Computed values

CuBi (space group P21/c) | LDA | total magnetic moment per atom 0.00 μB per atom
Cr2N (space group Pnnm) | r2SCAN | total magnetic moment per atom 0.00 μB per atom
orthorhombic Mn2Ca2P3H (space group Cmcm) | r2SCAN | total magnetic moment per atom 0.00 μB per atom
monoclinic MgCu3Si4O12 (space group P21/m) | r2SCAN+U | total magnetic moment per atom 0.00 μB per atom
rhombohedral Tc3AlCu3YO12 (space group R-3) | r2SCAN+U | total magnetic moment per atom 0.30 μB per atom
monoclinic IrY2O5 (space group C2/m) | r2SCAN (remark: the magnetic order is undecided) | total magnetic moment per atom 0.12 μB per atom
NaInGeAs (space group R-3m) | r2SCAN+rVV10 | total magnetic moment per atom 0.00 μB per atom
Gd3Y13O23 (space group P1) | r2SCAN (remark: the magnetic order is undecided) | total magnetic moment per atom 0.18 μB per atom
rhombohedral GaCo4Mn2 (space group R-3m) | r2SCAN | total magnetic moment per atom 1.60 μB per atom
monoclinic RuSnNi2O6 (space group P21/m) | r2SCAN+U+rVV10 (remark: the magnetic order is undecided) | total magnetic moment per atom 0.00 μB per atom
tetragonal CoSmGe (space group P4/nmm) | r2SCAN (remark: 4f moments left out) | total magnetic moment per atom 0.00 μB per atom
orthorhombic Al2FeLu (space group Cmcm) | PBEsol | total magnetic moment per atom 0.17 μB per atom